Simulation summary

compound	space group	case	theory	remark	result	experimental value
SrAl2HfO6	R32	-	r2SCAN+rVV10	-	calculated direct gap Eg,dir 4.382 eV	-
cubic CaHoPd2	Fm-3m	+3% biaxial strain in (001), no Poisson relaxation	PBE	not the ground state; doubtful: it includes the strain energy of another functional's geometry	strain-induced change in total energy -11.65 meV atom⁻¹	-
cubic perovskite rubidium magnesium trifluoride	-	-	vdW-DF	-	calculated direct gap Eg,dir 7.062 eV	-
monoclinic HfTi3O8	C2/m	-0.75% uniaxial strain parallel to [001]	WC	doubtful	average electron effective mass 0.91 m_e	-
InGaSe2Te	R3m	at 3 GPa	PBE+D3(BJ)	-	dilatation ΔV/V -5.448 %	-
hexagonal Pb5HgS6	P-6m2	-	WC	doubtful: the gap is so narrow that the bands may be inverted	harmonic mean of the directional hole effective masses 0.258 m_e	-
cubic Y3ScCu4	Im-3m	ε_biax = -0.5% in the (111) plane	r2SCAN	-	V/N 19.7 Å³/atom	-
rhombohedral BiSbTe3	R3m	-	MACE-MPA-0+D3(BJ) (machine-learned potential)	-	V/N 32.7 Å³/atom	-
KYS2	R-3m	-	PBE	-	ΔEf -1.92 eV/atom	-
orthorhombic Ba10InAl10Sn	Pmm2	-	PBEsol	-	V/N 31.2 Å³/atom	-
RuCo	Pm	+1.5% biaxial strain in the (001) plane	SevenNet-l3i5 (machine-learned potential)	-	V/N 12.6 Å³/atom	-
tetragonal Si3GeSn2	I-4m2	shear strain of +6.75% between the [001] and [110] directions	PBEsol	-	strain-induced change in total energy 18.42 meV atom⁻¹; shear stress σs 3.472 GPa	-
GeSb2S4	-	ultrathin sheet, in the unit cell of GeSb2Se4	rev-vdW-DF2	doubtful	density of states N(E) averaged over approximately EF ± 0.2 eV 0.137 states/eV per atom	-
hexagonal LiBaAs	P-6m2	-	PW91	-	calculated direct gap Eg,dir 0.637 eV	-
2H-calcium digermanide	-	-	LDA	-	V/N 22.3 Å³/atom	-
Mn2CoNi	P2/m	-	PBE	not the ground state; doubtful	magnetic moment per atom 1.66 Bohr magnetons per atom	-
tetragonal WTi2	I4/mmm	ε_biax = +1.5% in the (001) plane	PBEsol	-	cell length a 3.239 Å; cell parameter along the c axis 9.255 Å; ρ_calc 9.561 g/cm³; mean distance to the closest neighbouring atom 2.702 Å; shortest W–neighbor distance in the first coordination shell 2.702 Å; longest W–neighbour distance in the first coordination sphere 2.702 Å	-
cubic anhydrous calcium sulfate	F-43m	-2% uniaxial strain parallel to [111]	PBE	-	average electron effective mass 0.70 m_e	-
MoRe	Pm-3m	-	PET-OMAD-S (machine-learned potential)	without LO-TO splitting	ω_max(Γ) 80 cm^-1	-
orthorhombic AuCuHg2Si2	F222	pressure: 5 GPa	PBEsol	-	longest Au–neighbour distance in the first coordination sphere 2.787 Å; dilatation ΔV/V -4.193 %	-
tetragonal Ca3MnReS7	I4mm	-	revPBE	doubtful	magnetic moment per atom 0.30 Bohr magnetons per atom	-
rhombohedral NiFe	R-3m	-1% uniaxial strain parallel to [11-20]	PBEsol	-	magnetic moment per atom 1.53 Bohr magnetons per atom	unstrained Fe0.5Ni0.5 (alloy, Fm-3m): saturation moment per atom = 1.56 μB (single crystal, 300 K, disordered, volume magnetization)
cubic perovskite calcium metastannate	-	-	WC	without LO-TO splitting	ω_max(Γ) 754 cm^-1	-
trigonal BaPb2S3	P-3m1	-	AM05	doubtful: it includes the strain energy of another functional's geometry	ΔEf -0.98 eV/atom	-